DFT results

We ran revTPSS on pyrite-type iridium oxide (remark: doubtful: the average over energy may be far from the value at the Fermi level itself, and can even change the other way) and found that its electronic DOS in a window of about ±0.4 eV centered on the Fermi energy is 0.625 states/eV per atom.

When neutral V$_{S}$ in Rh$_2$PtS$_4$ (#141) (28 atoms/cell) is calculated with r2SCAN, the electronic DOS in a window of about ±0.4 eV centered on the Fermi energy is 0.529 states/eV per atom.

We ran HSEsol on Co$_{Ni}$ in Al$_4$NiPt$_2$Ru (#139) (site fraction 1/4) and found that its electronic DOS in a window of about ±0.4 eV centered on the Fermi energy is 0.237 states/eV per atom.

We ran r2SCAN on Hf6Zr2C3N5 (Cm) and found that its electronic DOS in a window of about ±0.4 eV centered on the Fermi energy is 0.237 states/eV per atom.